{"formula": "Sn2SSe3", "sg": "Pc", "xc": "r²SCAN+D3(BJ)", "directionally averaged hole effective mass (harmonic mean) [m_e]": 1.312}
{"formula": "ordered Li2Se0.75S0.25", "sg": "Pm-3m, No. 221", "xc": "DFT-PBEsol", "directionally averaged hole effective mass (harmonic mean) [m_e]": 0.587, "isotropic shear modulus μ (Hill approximation) [GPa]": 28.38, "E_VRH [GPa]": 67.69, "Γ-point frequency of the computational cell's topmost phonon branch [cm⁻¹]": 477.8, "mixing energy relative to Li2Se and Li2S in the Fm-3m structure [meV per atom]": 4.606, "Hill-averaged Poisson ratio": 0.193}
{"formula": "ZnMg3Cd2O6", "sg": "P1, No. 1", "xc": "mBJ", "directionally averaged hole effective mass (harmonic mean) [m_e]": 1.862}
{"formula": "HfSnSi2O8", "sg": "P1", "xc": "vdW-DF", "remark": "doubtful", "directionally averaged hole effective mass (harmonic mean) [m_e]": 6.438}
{"formula": "GaAl3As2Sb2", "sg": "P3m1, No. 156", "xc": "DFT (r2SCAN)", "directionally averaged hole effective mass (harmonic mean) [m_e]": 0.217, "mixing energy relative to Ga2AsSb and Al2AsSb in the P3m1 structure [meV per atom]": 3.019}
{"formula": "3R-MoSe2", "case": "two-dimensional crystal, 2 monolayers", "xc": "DFT (LDA)", "directionally averaged hole effective mass (harmonic mean) [m_e]": 1.464}
{"formula": "ordered SnSe1.75S0.25", "sg": "P1, No. 1", "xc": "DFT (r2SCAN)", "directionally averaged hole effective mass (harmonic mean) [m_e]": 0.521, "mixing energy relative to SnS2 and SnSe2 in the I-42d structure [meV per atom]": 1.212}
{"formula": "In2Al3P3Sb2", "sg": "Cm, No. 8", "xc": "DFT (r2SCAN)", "remark": "doubtful", "directionally averaged hole effective mass (harmonic mean) [m_e]": 0.230}